- Y6Zn5Sn (Immm): DFT-r2SCAN formation energy -0.47 eV/atom
- BaIrP (110) surface (Cmce), 9.1 Å thin film: HLE17 (remark: doubtful) mean density of states in a window of roughly ±0.2 eV centred on E$_{F}$ 0.392 states/eV per atom
- HfPt$_{3}$S$_{8}$ (C2/m), 2D slab, 1 monolayer: DFT (LDA) ionization energy 6.36 eV
- Cs$_{3}$MnI$_{5}$ (I4/mcm), $\mathrm{Cs_{i}}^{×}$, supercell of 36 atoms: vdW-DF-cx total magnetic moment per cell 19 μB, largest atomic spin magnetic moment 4.293 μB
- ScNiAl$_{2}$ (001) surface (Cmcm), 10.0 Å thin film: DFT-PBEsol electron work function 4.02 eV
- dinickel boride (Pnma): DFT-HSE06 theoretical E$_{gap}$ 0.00 eV; vs experiment: Ni2B (I4/mcm): band gap 0 eV (metallic, no gap)
- Al$_{2}$MoO$_{6}$ (P4$_{2}$/mnm): PET-MAD-S 1.6 (machine-learned potential) bulk modulus K 226 GPa
- Fe$_{2}$Pd$_{5}$Au (Pbam): DFT-r2SCAN mean density of states in a window of roughly ±0.4 eV centred on E$_{F}$ 0.747 states/eV per atom, spin polarization ratio near the Fermi energy -59.12 %, largest atomic spin magnetic moment 3.490 μB
- In2Sb2TeS5 (Cm): HSE06+D3(BJ) theoretical E$_{gap}$ 1.10 eV
- Zr$_{3}$MoN$_{6}$ (Cmc2$_{1}$): SCAN+rVV10 (remark: doubtful: it includes the strain energy of another functional's geometry) formation energy -1.47 eV/atom
- CdSn$_{4}$Se$_{5}$ (100) surface (I4/m), 9.3 Å thin film: DFT (LDA) electron affinity (EA) 4.08 eV
- Co$_{5}$Ni$_{3}$Ag$_{2}$ (P3m1): DFT-r2SCAN mean density of states in a window of roughly ±0.4 eV centred on E$_{F}$ 0.749 states/eV per atom, spin polarization ratio near the Fermi energy -63.42 %, largest atomic spin magnetic moment 1.956 μB
- CdZn$_{2}$STe$_{2}$ (P3m1), $\mathrm{Te_{S}}^{×}$, supercell size: 24 atoms, reference: pure elements: DFT-HSE06 (remark: doubtful: it includes the strain energy of another functional's geometry) defect formation energy 0.67 eV
- LaPtI (P-3m1): vdW-DF-cx formation energy -1.48 eV/atom
- LaAu$_{2}$GaSi (100) surface (P4/nmm), 6.5 Å thin film: HISS (remark: doubtful) mean density of states in a window of roughly ±0.2 eV centred on E$_{F}$ 0.251 states/eV per atom
- Pt10LiPdAg4 (Cmmm): OFR2 (remark: doubtful) mean density of states in a window of roughly ±0.4 eV centred on E$_{F}$ 0.848 states/eV per atom
- Ta6C5 (C2/m): DFT-r2SCAN avg. distance from Ta to its 5 NNs 2.208 Å
- PbTe3 (P4/nmm), (100) surface, 6.7 Å film: HSE12 (remark: doubtful: it includes the strain energy of another functional's geometry) surface energy σ 0.23 J/m2
- RbCuO$_{2}$ (C2/c), $\mathrm{Cs_{Rb}}$, 1/8 substitution: DFT (LDA) (remark: doubtful: it includes the strain energy of another functional's geometry) energy of substitution 0.02 eV
- CoPtNi3Al5 (P4mm), Ga substituting for Al (site 5 of 5), 1 in 20: BEEF-vdW (remark: doubtful: it includes the strain energy of another functional's geometry) energy of substitution 0.64 eV
- UTi$_{2}$O$_{6}$ (C2/m): optPBE-vdW largest atomic spin magnetic moment 1.669 μB
- ZrTaAu$_{8}$ (Cmmm): SCAN+rVV10 mean density of states in a window of roughly ±0.4 eV centred on E$_{F}$ 0.468 states/eV per atom
- Sr2Pt4Zn3Ga (C222), Au substituting for Zn (4-fold site), 1 in 9: DFT-PBEsol energy of substitution 0.64 eV
- Zr$_{6}$MnSnPb (P-6): PBEsol+DMFT theoretical E$_{gap}$ 0.00 eV
- Ti$_{2}$BN (Cmcm), $\mathrm{V_{N}}^{×}$, supercell of 32 atoms: DFT-PBEsol mean density of states in a window of roughly ±0.4 eV centred on E$_{F}$ 0.416 states/eV per atom
- Ni$_{5}$Al$_{3}$ (100) surface (Pbam), 12.4 Å thin film: DFT-r2SCAN surface energy σ 2.38 J/m2
- PbClBr (001) surface (Pnma), 13.7 Å thin film: GW (G0W0 from PBEsol) theoretical E$_{gap}$ 4.27 eV
- Cs$_{4}$SrCaMg$_{2}$Bi$_{4}$ (I-42m): DFT-HSE06 V/N 43.3 Å³ per atom
- Ca2Cu3 (P-3m1): PET-MAD-S 1.6 (machine-learned potential) wavenumber of the lowest-lying optical phonon at the Brillouin zone centre (negative if imaginary) 88.04 cm-1
- Hf$_{3}$TiSe$_{6}$Te$_{2}$ (P2/m), $\mathrm{Ti_{Te}}^{×}$, supercell of 24 atoms: r2SCAN+D3(BJ) mean density of states in a window of roughly ±0.4 eV centred on E$_{F}$ 0.484 states/eV per atom
- V$_{3}$Ru$_{4}$Zn (11-20) surface (R-3m), 10.5 Å thin film: WC (remark: doubtful: it includes the strain energy of another functional's geometry) surface energy σ 2.92 J/m2
- Sn$_{2}$Si$_{5}$Ge$_{7}$ (P1), $\mathrm{Ge_{Si}}^{×}$ (site 1 of 5), supercell size: 28 atoms, reference: pure elements: PET-OMat-S (machine-learned potential) defect formation energy -0.06 eV